DFT results

At the r²SCAN level, GaInTeO₆ (space group P3̄1c) (at 300 K) shows a phonon frequency below which 50% of the heat is carried of 75 cm⁻¹ and a phonon frequency below which 90% of the heat is carried of 174 cm⁻¹.
At the r²SCAN+rVV10 level, SnNaN (space group P6₃mc) (at 300 K) shows a phonon frequency below which 50% of the heat is carried of 96 cm⁻¹ and a phonon frequency below which 90% of the heat is carried of 161 cm⁻¹.
According to r²SCAN, TiSnGeO6 (space group P-31c) (at 300 K) has a phonon frequency below which 50% of the heat is carried of 78 cm⁻¹ and a phonon frequency below which 90% of the heat is carried of 213 cm⁻¹.
According to r²SCAN, scheelite-type WBaO₄ (at 600 K) has a phonon frequency below which 50% of the heat is carried of 42 cm⁻¹ and a phonon frequency below which 90% of the heat is carried of 173 cm⁻¹.
According to r²SCAN+rVV10, SbAs2P (space group Pm) (at 300 K) has a phonon frequency below which 50% of the heat is carried of 61 cm⁻¹ and a phonon frequency below which 90% of the heat is carried of 96 cm⁻¹.
According to r²SCAN, Ga₂InBiS₆ (space group C2/c) (at 300 K) has a phonon frequency below which 50% of the heat is carried of 25 cm⁻¹ and a phonon frequency below which 90% of the heat is carried of 113 cm⁻¹.
According to r²SCAN, AlCoFeTi (space group F4̄3m) (at 600 K) has a phonon frequency below which 50% of the heat is carried of 189 cm⁻¹ and a phonon frequency below which 90% of the heat is carried of 282 cm⁻¹.
At the r²SCAN+rVV10 level, HgAgCl₄ (space group P2₁/c) (at 300 K) shows a phonon frequency below which 50% of the heat is carried of 41 cm⁻¹ and a phonon frequency below which 90% of the heat is carried of 105 cm⁻¹.
According to r²SCAN+rVV10, InSiS3 (space group C2/m) (at 300 K) has a phonon frequency below which 50% of the heat is carried of 66 cm⁻¹ and a phonon frequency below which 90% of the heat is carried of 242 cm⁻¹.
At the r²SCAN+rVV10 level, monoclinic TaS₃ (at 600 K) shows a phonon frequency below which 50% of the heat is carried of 52 cm⁻¹ and a phonon frequency below which 90% of the heat is carried of 134 cm⁻¹.
At the r²SCAN level, ZnY₂S₄ (space group Pnma) (at 300 K) shows a phonon frequency below which 50% of the heat is carried of 40 cm⁻¹ and a phonon frequency below which 90% of the heat is carried of 104 cm⁻¹.
According to r²SCAN+U, MnCaO₂ (space group Pmmn) (at 300 K) has a phonon frequency below which 50% of the heat is carried of 69 cm⁻¹ and a phonon frequency below which 90% of the heat is carried of 292 cm⁻¹.